Calculated properties

crystal  system  method  remark  result
MoOCl$_4$ on clean RuAl(110)  coverage 1.00 × 10¹⁴ cm⁻², molecular state  r2SCAN+rVV10  at best metastable, as a reacted form is lower in r2SCAN+rVV10  length of the shortest adsorbate-to-surface Mo-Ru bond 2.78 angstrom; length of the shortest adsorbate-to-surface Mo-Al bond 2.63 angstrom; length of the shortest adsorbate-to-surface Cl-Ru bond 2.43 angstrom; length of the shortest adsorbate-to-surface O-Ru bond 2.06 angstrom; length of the shortest adsorbate-to-surface O-Al bond 1.89 angstrom; largest-magnitude change in Mo-Cl bond length on adsorption (signed) 0.361 angstrom
MoOCl$_4$ adsorbed on the clean Ru(0001) surface  coverage 0.99 per nm², reacted: split into MoOCl (on Ru) and 3 × Cl (on Ru), 3 Mo-Cl bonds opened  rev-vdW-DF2  -  length of the shortest adsorbate-to-surface Mo-Ru bond 2.31 angstrom